W_Mo in Mo(111) (site depth 5.2 Å)
functional: rev-vdW-DF2
height of W relative to the top atomic plane of the clean surface: -5.19 angstrom
distance of W from the ideal lattice position: 0.00 angstrom
shortest W–Mo distance: 2.64 angstrom
Bader charge of the tungsten atom: -0.15 e
Δr_max (host atoms): 0.01 angstrom

W filling a single Ni vacancy 3.8 Å beneath the δ-Ni2Si(100) surface with Ni termination, b < a < c setting
functional: rev-vdW-DF2
height of W relative to the top atomic plane of the clean surface: -3.43 angstrom
distance of W from the ideal lattice position: 0.36 angstrom
shortest W–Si distance: 2.43 angstrom
shortest W–Ni distance: 2.59 angstrom
Bader charge of the tungsten atom: 0.28 e
Δr_max (host atoms): 0.47 angstrom

Si-terminated tetragonal MoSi2(112) surface with one Si atom at 0.5 Å depth replaced by W
functional: rev-vdW-DF2
remark: metastable, as a structure with a displaced host atom lies lower
height of W relative to the top atomic plane of the clean surface: -0.59 angstrom
distance of W from the ideal lattice position: 0.64 angstrom
shortest W–Si distance: 2.43 angstrom
shortest W–Mo distance: 2.55 angstrom
Bader charge of the tungsten atom: 0.10 e
Δr_max (host atoms): 0.70 angstrom

W in place of one Al atom 5.3 Å below the Al-terminated Al3Ta(110) surface
functional: rev-vdW-DF2
height of W relative to the top atomic plane of the clean surface: -5.31 angstrom
distance of W from the ideal lattice position: 0.03 angstrom
shortest W–Al distance: 2.73 angstrom
shortest W–Ta distance: 2.81 angstrom
Bader charge of the tungsten atom: -1.78 e
Δr_max (host atoms): 0.08 angstrom

W in place of one Nb atom 2.2 Å below the Nb(110) surface
functional: rev-vdW-DF2
height of W relative to the top atomic plane of the clean surface: -2.26 angstrom
distance of W from the ideal lattice position: 0.02 angstrom
shortest W–Nb distance: 2.74 angstrom
Bader charge of the tungsten atom: -0.70 e
Δr_max (host atoms): 0.06 angstrom

W in place of one Ti atom 0.6 Å below the Si/Ti-terminated C54-TiSi2(131) surface, axes a < b < c
functional: rev-vdW-DF2
height of W relative to the top atomic plane of the clean surface: -0.74 angstrom
distance of W from the ideal lattice position: 0.13 angstrom
shortest W–Si distance: 2.51 angstrom
Bader charge of the tungsten atom: 0.03 e
Δr_max (host atoms): 0.08 angstrom

single W-for-Si substitution 2.5 Å under the mixed Ni–Si termination of NiSi(111), b < a < c setting
functional: rev-vdW-DF2
remark: a whole plane shifted sideways, so it may depend on the slab's size
height of W relative to the top atomic plane of the clean surface: -1.85 angstrom
distance of W from the ideal lattice position: 0.73 angstrom
shortest W–Ni distance: 2.39 angstrom
shortest W–Si distance: 2.59 angstrom
Bader charge of the tungsten atom: 0.60 e
Δr_max (host atoms): 0.82 angstrom

W occupying a single Ru vacancy in CsCl-type RuSi, 2.2 Å below the mixed Ru–Si termination of the (110) surface
functional: rev-vdW-DF2
height of W relative to the top atomic plane of the clean surface: -2.21 angstrom
distance of W from the ideal lattice position: 0.01 angstrom
shortest W–Si distance: 2.50 angstrom
shortest W–Ru distance: 2.95 angstrom
Bader charge of the tungsten atom: 0.02 e
Δr_max (host atoms): 0.07 angstrom

W in place of one Ti atom 2.2 Å below the Ti(0001) surface
functional: rev-vdW-DF2
remark: magnetic, but relaxed without spin
height of W relative to the top atomic plane of the clean surface: -2.34 angstrom
distance of W from the ideal lattice position: 0.25 angstrom
shortest W–Ti distance: 2.63 angstrom
Bader charge of the tungsten atom: -2.12 e
Δr_max (host atoms): 0.30 angstrom

substitutional W at the Nb site 4.1 Å below the Si-terminated NbSi2(10-12) surface
functional: rev-vdW-DF2
height of W relative to the top atomic plane of the clean surface: -4.15 angstrom
distance of W from the ideal lattice position: 0.02 angstrom
shortest W–Si distance: 2.60 angstrom
Bader charge of the tungsten atom: 0.16 e
Δr_max (host atoms): 0.04 angstrom

single substitutional W impurity in the surface plane of Pt(111)
functional: rev-vdW-DF2
height of W relative to the top atomic plane of the clean surface: -0.19 angstrom
distance of W from the ideal lattice position: 0.19 angstrom
shortest W–Pt distance: 2.61 angstrom
Bader charge of the tungsten atom: 1.27 e
Δr_max (host atoms): 0.09 angstrom

stepped Rh(211) with one Rh atom at a depth of 4.5 Å replaced by W
functional: rev-vdW-DF2
height of W relative to the top atomic plane of the clean surface: -4.54 angstrom
distance of W from the ideal lattice position: 0.01 angstrom
shortest W–Rh distance: 2.67 angstrom
Bader charge of the tungsten atom: 1.05 e
Δr_max (host atoms): 0.05 angstrom

W in place of one Al atom in the top plane of the Al-terminated γ-TiAl(110) surface, indices of the four-atom cell
functional: rev-vdW-DF2
height of W relative to the top atomic plane of the clean surface: -0.08 angstrom
distance of W from the ideal lattice position: 0.08 angstrom
shortest W–Ti distance: 2.60 angstrom
shortest W–Al distance: 2.67 angstrom
Bader charge of the tungsten atom: -1.43 e
Δr_max (host atoms): 0.17 angstrom

W_Cu in Cu(110) (site depth 2.5 Å)
functional: rev-vdW-DF2
height of W relative to the top atomic plane of the clean surface: -2.39 angstrom
distance of W from the ideal lattice position: 0.08 angstrom
shortest W–Cu distance: 2.50 angstrom
Bader charge of the tungsten atom: 0.54 e
Δr_max (host atoms): 0.10 angstrom

W in place of one Si atom 3.0 Å below the Si-terminated NiSi2(111) surface, W relaxes off the site
functional: rev-vdW-DF2
height of W relative to the top atomic plane of the clean surface: -2.24 angstrom
distance of W from the ideal lattice position: 2.38 angstrom
shortest W–Si distance: 2.45 angstrom
shortest W–Ni distance: 2.73 angstrom
Bader charge of the tungsten atom: 0.10 e
Δr_max (host atoms): 0.37 angstrom

substitutional W at the Ti site 4.0 Å below the Al-terminated Al3Ti(110) surface
functional: rev-vdW-DF2
height of W relative to the top atomic plane of the clean surface: -4.05 angstrom
distance of W from the ideal lattice position: 0.02 angstrom
shortest W–Al distance: 2.68 angstrom
Bader charge of the tungsten atom: -2.37 e
Δr_max (host atoms): 0.09 angstrom

W in place of one Cu atom 3.5 Å below the Al-terminated θ-CuAl2(001) surface
functional: rev-vdW-DF2
height of W relative to the top atomic plane of the clean surface: -3.17 angstrom
distance of W from the ideal lattice position: 0.30 angstrom
shortest W–Al distance: 2.54 angstrom
shortest W–Cu distance: 2.69 angstrom
Bader charge of the tungsten atom: -2.84 e
Δr_max (host atoms): 1.05 angstrom

W in place of one Ta atom 0.8 Å below the Si-terminated TaSi2(10-12) surface
functional: rev-vdW-DF2
height of W relative to the top atomic plane of the clean surface: -0.90 angstrom
distance of W from the ideal lattice position: 0.12 angstrom
shortest W–Si distance: 2.49 angstrom
Bader charge of the tungsten atom: 0.12 e
Δr_max (host atoms): 0.10 angstrom

W in place of one Si atom in the top plane of the Si-terminated ZrSi2(021) surface, axes c < a < b
functional: rev-vdW-DF2
height of W relative to the top atomic plane of the clean surface: 0.13 angstrom
distance of W from the ideal lattice position: 0.14 angstrom
shortest W–Si distance: 2.44 angstrom
shortest W–Zr distance: 2.81 angstrom
Bader charge of the tungsten atom: -0.66 e
Δr_max (host atoms): 0.07 angstrom

substitutional W at the Co site 0.7 Å below the Si-terminated CoSi2(111) surface
functional: rev-vdW-DF2
height of W relative to the top atomic plane of the clean surface: -0.39 angstrom
distance of W from the ideal lattice position: 0.30 angstrom
shortest W–Si distance: 2.52 angstrom
Bader charge of the tungsten atom: 0.09 e
Δr_max (host atoms): 0.50 angstrom

single W-for-Rh substitution 2.3 Å under the mixed Al–Rh termination of RhAl(110)
functional: rev-vdW-DF2
height of W relative to the top atomic plane of the clean surface: -1.93 angstrom
distance of W from the ideal lattice position: 0.33 angstrom
shortest W–Rh distance: 2.64 angstrom
shortest W–Al distance: 2.67 angstrom
Bader charge of the tungsten atom: -0.83 e
Δr_max (host atoms): 0.30 angstrom

single W-for-Ir substitution 4.4 Å under the mixed Al–Ir termination of IrAl(110)
functional: rev-vdW-DF2
height of W relative to the top atomic plane of the clean surface: -4.37 angstrom
distance of W from the ideal lattice position: 0.06 angstrom
shortest W–Al distance: 2.62 angstrom
shortest W–Ir distance: 2.99 angstrom
Bader charge of the tungsten atom: -1.38 e
Δr_max (host atoms): 0.07 angstrom

Si-terminated tetragonal WSi2(112) surface with one Si atom at 0.5 Å depth replaced by W
functional: rev-vdW-DF2
height of W relative to the top atomic plane of the clean surface: -0.06 angstrom
distance of W from the ideal lattice position: 0.51 angstrom
shortest W–Si distance: 2.45 angstrom
distance d(W–W) to the nearest W: 2.66 angstrom
Bader charge of the tungsten atom: 0.07 e
Δr_max (host atoms): 0.38 angstrom

substitutional W at the Mo site 0.6 Å below the Si-terminated Mo3Si(110) surface
functional: rev-vdW-DF2
height of W relative to the top atomic plane of the clean surface: -0.58 angstrom
distance of W from the ideal lattice position: 0.02 angstrom
shortest W–Mo distance: 2.50 angstrom
shortest W–Si distance: 2.61 angstrom
Bader charge of the tungsten atom: 0.28 e
Δr_max (host atoms): 0.02 angstrom